First-principles data

We ran HSE06 on ZrNb2VN4 (space group P2/m) (spins alternating (100) planes) and found that its maximum local spin moment is 2.213 μB.
When FeTl2BiO6 (space group P1) (spins up-up-down) is calculated with HISS, the maximum local spin moment is 4.076 μB and the energy difference E − E(ferromagnetic start) is -5.920 meV per Fe atom.
We ran r2SCANh on AgRuF6 (space group P-31c) and found that its maximum local spin moment is 1.868 μB.
When TaCrSr2O6 (space group P4/mbm) is calculated with r2SCANh (remark: not the ground state), the maximum local spin moment is 2.778 μB and the median photon energy hν for optical transitions is 9.297 eV.